{"formula": "C3H20N4Se10", "sg": "No. 42", "xc": "HSE06+D3", "remark": "doubtful", "hole mass (harmonic mean over directions) [m_e]": 2.852}
{"formula": "Pb3Y", "sg": "No. 221", "xc": "PET-MAD-S 1.6 (machine-learned potential)", "remark": "without LO-TO splitting", "top optical phonon [cm-1]": 114}
{"formula": "ordered Zn0.5Cd0.5Te", "sg": "No. 115", "case": "+3% uniaxial strain along [110]", "xc": "LDA", "mean electron mass [m_e]": 0.06}
{"formula": "RuCuAl4", "sg": "C2/m", "case": "+3% uniaxial strain along [100]", "xc": "r²SCAN", "longest distance from Cu to its first shell of neighbours [Å]": 3.135, "mean transverse strain [%]": -1.028}
{"formula": "Sn3Pb4S7", "sg": "No. 44", "xc": "PBEsol", "energy of formation [eV/atom]": -0.52}
{"formula": "Na3Ba3As2Bi", "sg": "No. 189", "case": "at 4.5 GPa", "xc": "SCAN", "hole mass (harmonic mean over directions) [m_e]": 0.267}
{"formula": "Pt3C", "sg": "P6322", "xc": "vdW-DF2", "volume [Å³/atom]": 15.1}
{"formula": "ZnAs2F12", "sg": "No. 2", "xc": "r²SCAN+D3(BJ)", "remark": "doubtful", "hole mass (harmonic mean over directions) [m_e]": 4.673}
{"formula": "LuWF6", "sg": "Fm-3m", "xc": "r²SCAN", "density [g/cm³]": 5.369, "mean distance to the nearest neighbour [Å]": 2.058, "lattice constant a [Å]": 8.363, "mean distance from the Lu site to its 6 nearest neighbours [Å]": 2.135}
{"formula": "Sb2CuCS2", "sg": "P3m1", "xc": "HSE06", "computed band gap [eV]": 0.00}
{"formula": "palmierite-type Nb2Ba3O8", "case": "-0.5% biaxial strain in the (0001) plane", "xc": "mTASK", "computed smallest direct gap [eV]": 6.444}
{"formula": "NiPd3Fe3Mn", "sg": "No. 25", "case": "at 8 GPa", "xc": "PBEsol+DMFT", "computed band gap [eV]": 0.00}
{"formula": "ordered Mg0.5Zn0.5SnTe2", "sg": "No. 10", "xc": "LDA", "remark": "doubtful: it includes the strain energy of another functional's geometry", "energy of formation [eV/atom]": -0.35}
{"formula": "wurtzite-stannite Cu2HgGeS4", "sg": "Pmn21", "xc": "HSE06", "longest distance from Ge to its first shell of neighbours [Å]": 2.237}
{"formula": "RuPrNaH6", "sg": "No. 216", "xc": "PBEsol", "volume [Å³/atom]": 9.9}
{"formula": "Zr4RuAlC2", "sg": "P-6m2", "xc": "LDA", "density of states within about 0.2 eV of the Fermi level [states/eV per atom]": 0.625}